{"compound": "calcium platinum silicide Ca2PtSi3", "space_group": "No. 69", "method": "r2SCAN", "principal component of the electric field gradient at the platinum site [×10²¹ V/m²]": 41.3, "quadrupole asymmetry parameter for platinum": 0.01}
{"compound": "monoclinic gallium(III) sulfide (010) with a tetragonal titanium trialuminide (112) overlayer", "method": "r2SCAN+rVV10", "remark": "this method failed a lab check: work of separation", "W_sep [J/m2]": 0.63}